formula; system; theory; remark; result
the gas-phase dissociative electron attachment e⁻ + AlMe2(OAc) → AlMe(OAc) + CH3⁻; -; B2GP-PLYP-D3(BJ)//ωB97X-D3(BJ); not checked against measurements; thermochemical threshold energy at 0 K 3.68 eV
α-AlF3(01-12) at its sixfold site; ligand transfer F* + GeCl4 → Cl* + GeFCl3, which hands Cl to a top Al atom (originally bonded to 6 F), 1.92 nm² cell; HSE06-D3(BJ)//r²SCAN+rVV10; "r2SCAN+rVV10 missed its lab check on barriers; a lower path may exist; the barrier may be largely the molecule's release from another site; the saddle may be that of another motion"; "activation barrier (from the adsorbed state) 0.98 eV; transition-state energy (relative to the separated reactants) 0.32 eV; reverse barrier (from the adsorbed products) 1.17 eV; overall barrier (largest rise from any state to a later one, desorption included) 1.28 eV"